Simulation summary

At the PET-OMAD-S (machine-learned potential) level, a neutral Rh vacancy in Sc2RhZn in Fm-3m (32-atom cell, from the pure elements) shows a formation energy of 2.56 eV. According to SevenNet-l3i5 (machine-learned potential), a neutral Cu vacancy (site 1 of 3) in Sr2Cu4InGe3 in P-4m2 (30-atom cell, from the pure elements) has a formation energy of 0.64 eV. At the r²SCAN level, a neutral Ca-on-Mg antisite (site 1 of 2) in Ca5Mg4Y in P4/mmm (40-atom cell, from the pure elements) shows a formation energy of 0.42 eV. According to r²SCAN, a neutral Cd-on-Hg antisite (next to 4 Te) in CdHgSeTe in P3m1 (48-atom cell, from the pure elements) has a formation energy of -0.74 eV. According to r2SCAN+rVV10, a neutral oxygen vacancy (next to 1 Ni) in Ba<sub>2</sub>NiO<sub>4</sub> (barium nickel oxide) in I4/mmm (35-site supercell, all Δμ = 0 relative to the elemental phases) has a formation energy of 0.67 eV. At the r²SCAN level, a neutral H interstitial in LiCaN in P42/mmc (24-atom cell, from the pure elements) shows a formation energy of 0.69 eV. According to TPSS, a neutral cadmium antisite on the indium site (site 2 of 2) in CdIn<sub>2</sub>SnO<sub>6</sub> (cadmium indium tin oxide) in R3 (30-site supercell, all Δμ = 0 relative to the elemental phases) (remark: doubtful: it includes the strain energy of another functional's geometry) has a formation energy of 3.04 eV. According to DFT-LDA, a neutral germanium vacancy in MgLa<sub>2</sub>Ge<sub>2</sub> (magnesium lanthanum germanide) in P4/mbm (30-site supercell, all Δμ = 0 relative to the elemental phases) (remark: doubtful: it includes the strain energy of another functional's geometry) has a formation energy of 2.46 eV. At the GGA-PBEsol level, a neutral molybdenum vacancy in intermetallic Mo<sub>3</sub>Zn in Pm-3n (molybdenum-rich, 32 atoms/cell) shows a formation energy of 3.04 eV. At the r²SCAN level, a neutral Sn vacancy (next to 1 Ge and 3 Si) in Si3Ge2Sn in Pm (24-atom cell, from the pure elements) shows a formation energy of 1.62 eV. According to r²SCAN, a neutral niobium antisite on the tin site in Nb<sub>5</sub>SnGe<sub>2</sub> (niobium tin germanide) in Fmmm (32-site supercell, all Δμ = 0 relative to the elemental phases) has a formation energy of 2.10 eV. At the GGA-PBEsol level, a neutral Au vacancy defect in AuHf3N in Pm-3m (40-atom cell, from the pure elements) shows a formation energy of 4.56 eV.